## rhombohedral Zr₂VMo₂ (R3̄m)
r²SCAN results
D_calc: 8.070 g cm⁻³
average nearest-neighbor distance ⟨dNN⟩: 2.746 angstrom
cell length a: 4.636 angstrom
c lattice constant: 14.10 angstrom
mean bond length between the Zr site and its 14 nearest neighbours: 3.027 angstrom

## monoclinic Hf₃ZrO₈ (C2/m)
r²SCAN results
cell volume per atom: 12.6 Å^3/atom